DFT results

SnPbZr2Hf4B10 [P3m1, No. 156] by r²SCAN → density 9.97 g/cc, decomposition energy (negative if stable) 54 meV atom⁻¹, cohesive energy 6.73 eV atom⁻¹, electronic density of states at the Fermi level N(EF) 0.12 per eV per atom
AuGaAl [F-43m], (111) surface by r²SCAN → surface energy γ 1.01 J m-2
SrCuO2 [Cmcm], (010) surface by r2SCAN+U+rVV10 → ionisation energy 3.44 eV
Cd2Hf3N2 [P63/mmc, No. 194] by r²SCAN → formation enthalpy -1.06 eV atom⁻¹
DyNaSe2 [R-3m, No. 166] by r2SCAN+rVV10 → density 5.70 g/cc, decomposition energy (negative if stable) -150 meV atom⁻¹
Al17Lu4Gd8Si3O45N3 [P1, No. 1] by HSE → theoretical energy band gap 4.89 eV
Bi6Sr4O13 [Amm2, No. 38] by r2SCAN+rVV10 → formation enthalpy -2.01 eV atom⁻¹
Ca8Ni15SiO40 [Pm, No. 6] by r2SCAN+U (remark: the magnetic order is undecided) → net magnetic moment μ 0.00 μB per atom
Co3Th [R-3m, No. 166] by r²SCAN → elongation of the equilibrium morphology 1, flatness of the equilibrium crystal shape 1.22, fraction of the Wulff shape covered by the predominant {hkl} family 27 %, average surface energy of the equilibrium crystal shape 1.73 J m-2, energy of formation of a 5 nm nanocrystal 0.161 eV atom⁻¹, particle sphericity from the Wulff construction 0.96
Na3LiMg(SO4)3 [Ia-3] by HSE → theoretical smallest direct band-gap energy Eg,dir 7.40 eV
ZrO2 [R-3], (3-1-21) surface by r²SCAN → surface energy γ 0.96 J m-2; vs expt.: ZrO2 (monoclinic, P21/c): mean surface energy = 2.9 J/m² (surface enthalpy, hydrated surface, averaged over facets, calorimetry on nanoparticles)
NiSn4 [P3121] by r²SCAN → net magnetic moment μ 0.00 μB per atom
chalcopyrite BeSiAs2 (110) surface by r2SCAN+rVV10 → ionisation energy 5.45 eV
Au4BaRb2 [I-42d, No. 122] by r²SCAN → density 7.41 g/cc, decomposition energy (negative if stable) 134 meV atom⁻¹, cohesive energy 2.86 eV atom⁻¹
GaIr2 [P2/m, No. 10] by r²SCAN → density 17.84 g/cc, decomposition energy (negative if stable) 41 meV atom⁻¹, cohesive energy 5.95 eV atom⁻¹, electronic density of states at the Fermi level N(EF) 0.51 per eV per atom
ZnSr2Si [P21/m, No. 11] by r²SCAN → net magnetic moment μ 0.00 μB per atom